DFT results

With r2SCAN+rVV10, we obtain for Y3SbTe2 (space group P-3m1) an average volume per atom of 29.3 Å^3/atom.

Calculations on TiO2-II (space group Pbcn) (temperature: 300, bands: hse06, carriers: holes, doping: 19) with strained cells' stresses (r2SCAN) yield a longitudinal elastic modulus (AMSET input) of 354 GPa.